First-principles data

1. MoSn3S4Se4 in Pm, no. 6: rev-vdW-DF2 cell volume per atom 24.2 Å^3/atom
2. Pd-Co-Ag compound PdCo4Ag in F-43m, no. 216: SevenNet-l3i5 (machine-learned potential) cell volume per atom 13.3 Å^3/atom
3. LiTiSn2O6 (lithium titanium tin oxide) in I4/m, no. 87: DFT-r2SCAN ΔEf -1.87 eV/atom
4. Mg3S2Se in R3m, no. 160: DFT-r2SCAN density ρ 2.507 g/cc, average nearest-neighbor distance 2.470 angstrom, unit cell dimension a 4.082 angstrom, cell length c 29.75 angstrom, mean distance between the magnesium site and the 4 closest atoms 2.494 angstrom